Computed values

Crystal; System; Functional; Remark; ΔE_seg from a substitutional site in bulk WSi2 (negative = attractive) [eV]
Si-site Cu at the commensurate tetragonal WSi2(110)/TiN(111) heterointerface, Ti-terminated on the TiN side; on the most strongly compressed Si site, 0.71 nm²/solute, 4:9 matched surface cells, rotated 0.2°, TiN strained by 1.2%/0.4%; r²SCAN; "not checked against measurements; an idealized interface, with no sites tried inside the TiN"; 0.01